First-principles data

Pb3Ge7 (R3m) by AM05 (remark: doubtful: it includes the strain energy of another functional's geometry) → formation energy 0.22 eV/atom
LiSbS$_2$ (R$\bar{3}$m, rhombohedral) by RPBE (remark: doubtful: it includes the strain energy of another functional's geometry) → formation energy -0.58 eV/atom
barium stannate (BaSnO$_3$) (R32, rhombohedral) by PBEsol (remark: doubtful: it includes the strain energy of another functional's geometry) → formation energy -2.08 eV/atom
NiCu3 (R-3m) by PET-OMat-S (machine-learned potential) → formation energy 0.00 eV/atom
HfTi$_2$MoO$_8$ (Imm2, orthorhombic) by r2SCAN → formation energy -3.13 eV/atom
Mo$_6$PtAl (Pm$\bar{3}$, cubic) by PET-OMat-S (machine-learned potential) → formation energy -0.20 eV/atom
LaScIn$_2$O$_6$ (P$\bar{3}$m1, trigonal) by PBEsol → formation energy -2.51 eV/atom
Tl4C3 (R-3m) by LDA → formation energy 1.59 eV/atom
HfTa$_3$N$_4$ (R$\bar{3}$m, rhombohedral) by PET-OMAD-S (machine-learned potential) → formation energy -1.30 eV/atom
CdPbZr2S6 (Pmm2) by PBEsol → formation energy -0.93 eV/atom
MnFePt$_6$ (Fm$\bar{3}$m, cubic) by LDA (remark: not the ground state; doubtful: it includes the strain energy of another functional's geometry) → formation energy -0.17 eV/atom
ordered AgGa$_{0.5}$Al$_{0.5}$S$_2$ (Aem2, orthorhombic) by r2SCAN+rVV10 → formation energy -0.75 eV/atom
Ni$_3$Ag$_3$Sn$_2$ (Pmm2, orthorhombic) by PW91 (remark: doubtful: it includes the strain energy of another functional's geometry) → formation energy 0.12 eV/atom
Sr$_2$TaSnO$_6$ (C2/m, monoclinic) by SevenNet-l3i5 (machine-learned potential) → formation energy -2.56 eV/atom
Sc2CuO4 (R3m) by PBEsol → formation energy -2.60 eV/atom
ordered YSc$_{1.5}$Al$_{0.5}$N$_3$ (Cm, monoclinic) by SCAN (remark: doubtful: it includes the strain energy of another functional's geometry) → formation energy -1.90 eV/atom
YSc$_2$N$_3$ (Immm, orthorhombic) by PBEsol (remark: doubtful: it includes the strain energy of another functional's geometry) → formation energy -1.98 eV/atom
Bi$_4$PO$_4$I (C2/m, monoclinic) by r2SCAN → formation energy -0.89 eV/atom
SrGaAl$_2$Si (P$\bar{3}$m1, trigonal) by RPBE (remark: doubtful: it includes the strain energy of another functional's geometry) → formation energy -0.25 eV/atom
In$_3$ScAl$_2$N$_6$ (P31m, trigonal) by AM05 → formation energy -0.77 eV/atom
ordered Si$_{0.5}$Sn$_{0.5}$ (R3m, rhombohedral) by revTPSS (remark: doubtful: it includes the strain energy of another functional's geometry) → formation energy 0.19 eV/atom
PbSi$_5$N$_8$ (Pm, monoclinic) by PET-OMat-S (machine-learned potential) → formation energy -0.65 eV/atom
Fe$_2$Si$_3$ (P$\bar{4}$c2, tetragonal) by PBEsol → formation energy -0.55 eV/atom
BaLaBiCl8 (C2) by PBEsol → formation energy -1.98 eV/atom